Formula	Space group	System	Functional	Remark	Result
wurtzite InN	P63mc	interstitial K, with the pure elements as reservoirs	rev-vdW-DF2 with HSE06 band edges	an unsure finite-size correction; a lower state may be missing; not checked against measurements	defect formation energy at mid-gap 2.64 eV; thermodynamically stable charge state at EF = E_VBM + Eg/2 1 e
MgZn7Se8	F-43m, #216	Ir replacing Zn (Ir_{Zn}), ordered alloy, Wyckoff 4b, NN: 4 Se, d_avg = 2.47 Å, Δμi = 0 vs. pure elements	HSE06	a hybrid suits this metal reservoir poorly; not checked against measurements	defect formation energy at mid-gap 3.33 eV; thermodynamically stable charge state at EF = E_VBM + Eg/2 0.00 e; formation energy (charge +2, Fermi level at VBM) 2.44 eV; formation energy (charge +1, Fermi level at VBM) 2.64 eV; formation energy (charge 0, Fermi level at VBM) 3.33 eV; formation energy (charge -1, Fermi level at VBM) 5.64 eV
PbZrO3	Pbam	Ag on Zr's site, with the pure elements as reservoirs	r2SCAN with HSE06 band edges	not checked against measurements	defect formation energy at mid-gap 9.69 eV; thermodynamically stable charge state at EF = E_VBM + Eg/2 -3 e
luzonite Ga3AlAs4	-	In replacing Al (In_{Al}), chemically ordered alloy, elemental reservoirs (Δμi = 0 for all species)	rev-vdW-DF2 with HSE06 band edges	not checked against measurements	defect formation energy at mid-gap 0.87 eV; thermodynamically stable charge state at EF = E_VBM + Eg/2 0.00 e
rock salt PbSe	-	Ba replacing Pb (Ba_{Pb}), Δμi = 0 for all elements, relative to the elemental phases	r2SCAN+rVV10 with HSE06 band edges	not checked against measurements	defect formation energy at mid-gap -3.27 eV; thermodynamically stable charge state at EF = E_VBM + Eg/2 0.00 e
AlSb	F-43m	interstitial Pd, with the pure elements as reservoirs	HSE06	a lower state may be missing; a hybrid suits this metal reservoir poorly; not checked against measurements	defect formation energy at mid-gap -0.20 eV; thermodynamically stable charge state at EF = E_VBM + Eg/2 0.00 e; formation energy (charge 0, Fermi level at VBM) -0.20 eV
BiSbTe3	P2/m	P on Te's site, an ordered alloy, on the 2n site with 1 Sb + 2 Bi neighbours at a mean 3.04 Å, with the pure elements as reservoirs	HSE06	an unsure finite-size correction; not checked against measurements	defect formation energy at mid-gap 0.89 eV; thermodynamically stable charge state at EF = E_VBM + Eg/2 -1 e; formation energy (charge -1, Fermi level at VBM) 1.21 eV
cubic Dy2O3	-	Dy-site Cu, on the 8a site with 6 O neighbours at a mean 2.28 Å, with the pure elements as reservoirs	HSE06	the guest's 4f shell is frozen; not checked against measurements	defect formation energy at mid-gap 8.44 eV; thermodynamically stable charge state at EF = E_VBM + Eg/2 -1 e; formation energy (charge +2, Fermi level at VBM) 8.62 eV; formation energy (charge +1, Fermi level at VBM) 8.95 eV; formation energy (charge 0, Fermi level at VBM) 9.45 eV; formation energy (charge -1, Fermi level at VBM) 11.17 eV
MgZnO2	Pmc21	Ta on Mg's site, an ordered alloy, with the pure elements as reservoirs	HSE06	a hybrid suits this metal reservoir poorly; not checked against measurements	defect formation energy at mid-gap -0.67 eV; thermodynamically stable charge state at EF = E_VBM + Eg/2 3 e; formation energy (charge +3, Fermi level at VBM) -6.47 eV; formation energy (charge +2, Fermi level at VBM) -3.35 eV
sinoite (Si2ON2)	-	F replacing N (F_{N}), Δμi = 0 for all elements, relative to the elemental phases	r2SCAN with HSE06 band edges	not checked against measurements	defect formation energy at mid-gap 1.47 eV
zircon (ZrSiO4)	-	Cu replacing Si (Cu_{Si}), Δμi = 0 for all elements, relative to the elemental phases	rev-vdW-DF2 with HSE06 band edges	not checked against measurements	defect formation energy at mid-gap 8.41 eV; thermodynamically stable charge state at EF = E_VBM + Eg/2 -2 e
Ga3AlP4	P-43m, #215	Sr replacing Al (Sr_{Al}), chemically ordered alloy, elemental reservoirs (Δμi = 0 for all species)	r2SCAN with HSE06 band edges	not converged with the cell's size; not checked against measurements	defect formation energy at mid-gap 2.12 eV; thermodynamically stable charge state at EF = E_VBM + Eg/2 -1 e